Computed values

r2SCAN gives Zr3Ru2Si4 (space group C2/m) a heat of formation of -0.9 eV per atom.